PdSnS in P213
functional: PET-OMAD-S (machine-learned potential)
shear modulus (Hill average): 39.57 GPa
Young's modulus (Hill average): 105.5 GPa
elastic constant C11: 181.3 GPa
elastic constant C12: 67.85 GPa
elastic constant C44: 30.98 GPa
Poisson's ratio (Hill average): 0.334

half-Heusler TiIrAs in F-43m, (110) slab, 6.2 Å slab
functional: vdW-DF3-opt1
work function: 4.39 eV

Co2N (dicobalt nitride), (100)-oriented film, approx. thickness 8 Å, Cu instead of the outermost Co
functional: r2SCAN
work function: 3.95 eV

Nb3Au2 in I4/mmm
functional: LDA
density of states within about 0.4 eV of the Fermi level: 0.654 states/eV per atom

Mg3VRh4 in P4/mmm, neutral vanadium vacancy (Vac_V), 32 atoms per supercell, pure elements as reference
functional: r²SCAN+D3(BJ)-ATM
remark: doubtful: it includes the strain energy of another functional's geometry
defect formation energy: 2.33 eV

Cu2SiTe3 in Cc
functional: LDA
theoretical band gap: 0.28 eV

Al5GaS6 in Cm
functional: LDA
remark: doubtful: it includes the strain energy of another functional's geometry
energy of mixing from GaS and AlS in the C2/m structure: -1.388 meV/atom

Mn4CoNi15 in P4/mmm
functional: PET-OMat-S (machine-learned potential)
bulk modulus: 179 GPa

Sc8As3PSe4 in R-3m
functional: PBEsol
energy of formation: -1.63 eV per atom

Mo2S3Te in Pmm2
functional: rVV10
theoretical widest gap near the Fermi level: 0.400 eV
theoretical gap between filled and empty levels: 0.400 eV

ferroelectric LN in R3c, substitutional Si impurity at the Li site (Si_Li), x_Si = 12.5%
functional: HISS
theoretical widest gap near the Fermi level: 3.436 eV
theoretical gap between filled and empty levels: 1.965 eV
net spin moment of the cell: 3 μB
largest spin moment on one atom: 0.495 μB
lab value: undoped LiNbO3 (R3c): band gap 4.0 eV (approximate)

Ba3In3Ga2 in P6_3/mmc, neutral N interstitial (N_i), 32-atom simulation cell
functional: r2SCAN
density of states within about 0.4 eV of the Fermi level: 0.446 states/eV per atom

Cd4STe3 in P-4m2
functional: HISS
theoretical widest gap near the Fermi level: 1.752 eV
theoretical gap between filled and empty levels: 1.752 eV

CaNiIn2 in Cmcm, (001) surface, 11.3 Å film
functional: AM05
remark: doubtful: it includes the strain energy of another functional's geometry
surface energy: 1.24 J/m²

CaHfIrGa in F-43m
functional: r²SCAN+SOC
volume: 17.6 Å³ per atom

Ga6AlP3As4 in Cm, substitutional Ti impurity at the Ga site (Ti_Ga) (site 3 of 6), 1 of 18 replaced
functional: AM05
net spin moment of the cell: 1 μB
largest spin moment on one atom: 0.835 μB

K2CuVS4 in Fddd, substitutional As impurity at the S site (As_S), 1 of 16 replaced
functional: PET-OMat-S (machine-learned potential)
substitution energy: 2.16 eV

Sc8C5 in C2/m, neutral Sc vacancy (V_Sc) (site 3 of 3), 26-atom cell, Sc-rich growth conditions
functional: PET-OMat-S (machine-learned potential)
defect formation energy: 4.05 eV

Cs2SrMnBr6 in P-3m1, neutral Br self-interstitial (Br_i), 30-atom simulation cell
functional: HSE06
theoretical widest gap near the Fermi level: 2.476 eV
theoretical gap between filled and empty levels: 0.787 eV
net spin moment of the cell: 14 μB
largest spin moment on one atom: 4.619 μB

K2Na2SSe in P4mm, neutral H interstitial (H_i), 24 atoms per supercell, pure elements as reference
functional: PET-OMat-S (machine-learned potential)
defect formation energy: 1.54 eV

anti-ThCr2Si2-type La2BiO2
functional: LDA
density of states within about 0.4 eV of the Fermi level: 0.161 states/eV per atom

ScTaCr4 in F-43m
functional: PET-OMat-S (machine-learned potential)
shear modulus (Hill average): 64.70 GPa
Young's modulus (Hill average): 174.5 GPa
elastic constant C11: 265.8 GPa
elastic constant C12: 155.8 GPa
elastic constant C44: 72.13 GPa
Poisson's ratio (Hill average): 0.349

Cr3N in P6_322, (11-20) slab, 11.5 Å slab
functional: r²SCAN+rVV10
work function: 3.74 eV

Y2PdGe in P2_1/m, (110) slab, 10.0 Å slab
functional: r²SCAN+SOC
density of states within about 0.2 eV of the Fermi level: 0.742 states/eV per atom